According to optB88-vdW//rev-vdW-DF2, the dissociation of adsorbed CH3C(C)OH into adsorbed CH2C(C)OH and H on Ir(211) (remark: the same calculation in rev-vdW-DF2 missed its lab check) has a reaction barrier measured from the adsorbed reactant of 0.80 eV.

According to transition-state theory on r2SCAN+rVV10, a single Cu adatom on Mo(110) with Sb in a quarter of its top layer (remark: not checked against measurements; a lower site may have been missed; the added element's arrangement is assumed) has a jump rate per path along the easiest diffusion direction at 25 °C of 9.6 s⁻¹, a jump rate per path along the easiest diffusion direction at 100 °C of 2000 s⁻¹, a jump rate per path along the easiest diffusion direction at 250 °C of 840000 s⁻¹ and a jump rate per path along the easiest diffusion direction at 400 °C of 2.4e+07 s⁻¹.

According to binary-encounter-Bethe (BEB) theory on Hartree-Fock orbitals with an ωB97M-V threshold, gaseous MnCpF (name: (cyclopentadienyl)fluoromanganese) (remark: not checked against measurements; its ionization threshold is unsure; Hartree-Fock's electronic state may differ from DFT's) has a Maxwellian electron-impact ionization rate coefficient at T_e = 2 eV of 5e-16 m³/s, a Maxwellian electron-impact ionization rate coefficient at T_e = 3 eV of 3.3e-15 m³/s, a Maxwellian electron-impact ionization rate coefficient at T_e = 5 eV of 1.8e-14 m³/s and a Maxwellian electron-impact ionization rate coefficient at T_e = 10 eV of 9.2e-14 m³/s.

At the r2SCAN+rVV10 level, bis(ethylcyclopentadienyl)ruthenium adsorbed on a full inhibitor layer of (diethylamino)trimethylsilane (bound by SiMe3(NEt2) + H* → SiC3H9* + C4H11N; 2.8 per nm²), less one molecule per cell, on amorphous SiO2 with 4.1 OH per nm² (1.45 nm² cell) (remark: not checked against measurements; one patch of a glass that a learned potential made; the slab has a lower form) shows an adsorption energy of the intact molecule, negative when bound of -0.82 eV.

According to DFT-r2SCAN, nickeline (NiAs) (P63/mmc) (r2SCAN structure) (remark: the lattice has imaginary phonons at 295 K in one or more functionals) has a ρλ along the a axis at constant λ of 8.89 ×10⁻¹⁶ Ω m², a ρλ along the c axis at constant λ of 7.81 ×10⁻¹⁶ Ω m² and a ρ·λ (constant-MFP model, with ρ taken as 3/Tr σ) of 8.50 ×10⁻¹⁶ Ω m².

At the transition-state theory on ωB97M-V//r2SCAN+rVV10 level, the reaction [C4H10N]H* + Hf(NMe2)4 → [C4H10N]Hf(NMe2)3* + HNMe2 (Hf(NMe2)4 = tetrakis(dimethylamido)hafnium) at a full inhibitor layer of butylamine (bound by BuNH2 → C4H11N*; 1.7 per nm²) on amorphous Si3N4 with 4.3×10¹⁴ cm⁻² NH2 and 4.3×10¹⁴ cm⁻² NH (10 Pa gas pressure, 1.16 nm² cell) (remark: not checked against measurements; an unconfirmed saddle; its edge-sharing tetrahedra may be unusually reactive; one patch of a glass that a learned potential made; other bonds change too; the slab has a lower form; with estimated vibrations) shows a common logarithm of the forward reaction rate coefficient (per second, from the adsorbed state) at 250 °C of 3.5.

According to rev-vdW-DF2, the reaction Ru(cyclo[C(CHCH3)CHCHCHCH])(dmpd)* → Ru(dmpd)* + cyclo[C(CHCH3)CHCHCHCH]* on Ru(10-11) (dmpd: 2,4-dimethylpentadienyl) (remark: this method missed its lab check; close to its periodic image, so may depend on the cell's size; the barrier may be too low, as DFT didn't follow the whole path; the saddle is mainly another motion than the bond's breaking) has a reaction barrier measured from the adsorbed reactant of 0.37 eV.

At the LAK on r2SCAN geometries level, a Zn atom (bonded to 3 O; 3.33 Å from the defect) at an O vacancy (charge 0; the missing O was bonded to 3 In; nearest metals In at 1.9 Å, In at 2.0 Å, In at 3.0 Å, Zn at 3.3 Å and In at 3.6 Å) in low-density non-crystalline InGaZnO4 (mass density 4.75 g/cm³) (remark: such values missed their lab check; a learned potential made the glass) shows a ⁶⁷Zn C_Q of 55.0 MHz.

At the rev-vdW-DF2//PBE0-D3(BJ) level, the gas-phase reaction Al(N(CH3)2)2(EtCp) → AlH(N(CH3)2)(EtCp) + CH3NCH2 (remark: not checked against measurements) shows a 298 K enthalpy of reaction of 135.1 kJ/mol.

At the ωB97M-V//ωB97X-D3(BJ) level, the gas-phase dissociative electron attachment e⁻ + BMe2(NSi2H6) → BMe2 + NSi2H6⁻ (remark: not checked against measurements) shows a thermochemical reaction threshold ΔE(0 K) of 2.85 eV.

At the PBE0-D3(BJ)//ωB97X-D3(BJ) level, the gas-phase dissociative electron attachment e⁻ + TiMeCl3 → TiCl3 + CH3⁻ (remark: not checked against measurements) shows a thermochemical reaction threshold ΔE(0 K) of 2.24 eV.

At the harmonic transition-state theory on r2SCAN+rVV10//rev-vdW-DF2 level, the reaction CHC(C)NCHC* → CCHNCC* + CH* on Ni(111) (remark: the same calculation in rev-vdW-DF2 missed its lab check on barriers) shows a log10(k_1/s⁻¹), forward step, T = 200 °C of 6.0, a log10(k_1/s⁻¹), forward step, T = 300 °C of 7.3, a log10(k_1/s⁻¹), forward step, T = 400 °C of 8.2 and a log10 of the reverse rate coefficient in s⁻¹ per surface site at 300 °C, for unit coverages of the reacting species of 4.7.